| Compound | Space group | Functional | Remark | Result |
|---|---|---|---|---|
| KNaGeO3 | Pna2_1, no. 33 | DFT-r2SCAN | signs depend on the cell's orientation | electro-optic tensor element r23 -1.26 pm/V; electro-optic tensor element r33 -0.93 pm/V; electro-optic tensor element r13 -0.66 pm/V; electro-optic tensor element r42 -0.58 pm/V; electro-optic tensor element r51 0.35 pm/V |
| Ba2(NO3)(OH)3 | P-62m, no. 189 | DFT-r2SCAN | signs depend on the cell's orientation | electro-optic tensor element r11 -0.43 pm/V |
| Ag2GeSiS4 | Pmn2_1, no. 31 | DFT-r2SCAN | signs depend on the cell's orientation | electro-optic tensor element r51 9.80 pm/V; electro-optic tensor element r13 1.38 pm/V; electro-optic tensor element r42 1.37 pm/V; electro-optic tensor element r33 -1.27 pm/V; electro-optic tensor element r23 1.03 pm/V |
| Zn3ScAlO6 | R3m, no. 160 | DFT-r2SCAN | signs depend on the cell's orientation | electro-optic tensor element r13 -0.39 pm/V; electro-optic tensor element r51 -0.27 pm/V; electro-optic tensor element r22 -0.26 pm/V; electro-optic tensor element r33 -0.16 pm/V |
| InSbSe | Cm, no. 8 | r2SCAN and r2SCAN+rVV10 | signs depend on the cell's orientation | electro-optic tensor element r42 1.32 pm/V; electro-optic tensor element r21 -0.80 pm/V; electro-optic tensor element r23 0.65 pm/V; electro-optic tensor element r62 0.08 pm/V |
| MgCd3Te4 | I-42m, no. 121 | r2SCAN and r2SCAN+rVV10 | signs depend on the cell's orientation | electro-optic tensor element r63 -4.63 pm/V; electro-optic tensor element r41 -4.59 pm/V |
| NH4BePO4 | Pna2_1, no. 33 | DFT-r2SCAN | signs depend on the cell's orientation | electro-optic tensor element r13 -0.92 pm/V; electro-optic tensor element r33 0.74 pm/V; electro-optic tensor element r42 0.20 pm/V; electro-optic tensor element r23 0.15 pm/V; electro-optic tensor element r51 -0.14 pm/V |
| Sr5(BO3)3Br | C222_1, no. 20 | DFT-r2SCAN | signs depend on the cell's orientation | electro-optic tensor element r41 -0.28 pm/V; electro-optic tensor element r63 -0.18 pm/V; electro-optic tensor element r52 -0.09 pm/V |